DFT results

Cu2FeSiSe4 (I-42m) | DFT (r2SCAN) | largest atomic magnetic moment: 3.29 μB | saturation magnetic polarisation Js: 0.00 T
Fe7O10 (P-1, triclinic) | r2SCAN+U (remark: the magnetic order is undecided) | largest atomic magnetic moment: 3.87 μB | saturation magnetic polarisation Js: 0.40 T | FM stabilisation energy against the most favourable competing order: -191 meV per magnetic atom
TiVS2 (P63/mmc, hexagonal) | DFT (r2SCAN) | largest atomic magnetic moment: 2.06 μB | saturation magnetic polarisation Js: 0.00 T | modulus of the electron spin polarization P(EF): 0.0 % | FM stabilisation energy against the most favourable competing order: -421.2 meV per magnetic atom
CuMnO3 (R3c, rhombohedral) | DFT (r2SCAN) | largest atomic magnetic moment: 2.75 μB | saturation magnetic polarisation Js: 0.49 T | modulus of the electron spin polarization P(EF): 100 %